| Formula | Space group | System | Functional | Remark | net spin moment [μ_B/atom] |
|---|---|---|---|---|---|
| Sc2MnMoO6 | R3 | - | LDA | doubtful: the run may have ended in a false, metastable or unconverged electronic or spin state | 0.57 |
| MnRuZnGa | F-43m, #216 | AFM ↑↑↓↓ | LDA | - | 0.00 |